Computed values

- francium lithium mercury sulfide FrLiHgS₂ [I-4m2, #119], +2.25% shear strain between [110] and [001]: PBEsol (remark: doubtful) low-frequency dielectric constant 13.8
- Rb₂AsOF₅ [I4mm, #107], +0.5% biaxial strain in the (110) plane: r2SCAN low-frequency dielectric constant 5.0
- Rb₄HCl₂Br [P2/m, #10]: r²SCAN+D4 low-frequency dielectric constant 6.0
- Mg₂BeHgZn₂Te₆ [C2, #5]: PBEsol (remark: doubtful) low-frequency dielectric constant 11.3
- strontium niobium oxide Sr₂Nb₂O₇ [C2/m, #12]: PBEsol low-frequency dielectric constant 11.9; vs experiment: Sr2Nb2O7 (Cmc21): static permittivity = 42 (at 100 kHz)
- Ca4N2ClI [R-3m]: r2SCAN low-frequency dielectric constant 13.1
- Al₈NP₇ [P-4m2, #115]: PBEsol (remark: doubtful) low-frequency dielectric constant 11.3
- cesium strontium zinc sulfide Cs₂SrZn₂S₄ [C2/m, #12]: PBEsol low-frequency dielectric constant 10.0
- Mg2Zn2S3Se [Pm]: PBEsol low-frequency dielectric constant 8.1
- magnesium beryllium telluride Mg₃BeTe₄ [P-43m, #215]: PBEsol low-frequency dielectric constant 8.5
- francium rubidium selenide FrRb₃Se₂ [P-4m2, #115]: PBEsol low-frequency dielectric constant 6.6
- TlInCd2F4Cl2 [I4mm], at 1 GPa: r2SCAN low-frequency dielectric constant 23.4
- GaAl₆P₄As₃ [R3m, #160], +1% biaxial strain in the (11-20) plane: PBEsol low-frequency dielectric constant 11.4
- rubidium magnesium antimonide RbMg₄Sb₃ [P4/mmm, #123]: PBEsol (remark: doubtful) low-frequency dielectric constant 16.0
- CsYIn₂I₄Br₂ [P1, #1], -1% uniaxial strain along [001]: r2SCAN (remark: doubtful: this method may have relaxed the cell to another structure than the given one) low-frequency dielectric constant 11.7
- RbMgN₃O₆ [R3, #146]: r2SCAN low-frequency dielectric constant 6.7
- Mg₂GeO₄ [P-3m1, #164]: PBEsol low-frequency dielectric constant 8.6
- RbKLi2Se2 [P4mm], -1.5% biaxial strain in the (110) plane: PBEsol low-frequency dielectric constant 8.2
- barium copper cadmium sulfide Ba₂Cu₂Cd₂S₅ [C2/m, #12], +2% uniaxial strain along [001], other dimensions held: r2SCAN low-frequency dielectric constant 14.9
- MgGeP₂O₈ [C2/m, #12], +1% uniaxial strain along [001]: r2SCAN low-frequency dielectric constant 8.7
- barium strontium silicide Ba₇SrSi₁₆ [Pm, #6]: PBEsol (remark: doubtful) low-frequency dielectric constant 20.5
- orthorhombic AgCNS [Pnnm], -3% biaxial strain in the (001) plane: r2SCAN low-frequency dielectric constant 7.6
- barium strontium zinc oxide BaSr₃Zn₄O₈ [Pm, #6]: PBEsol low-frequency dielectric constant 15.2
- AgCu₂PS₄ [Pmn2₁, #31], +1.6% biaxial strain in the (001) plane: PBEsol (remark: doubtful) low-frequency dielectric constant 11.1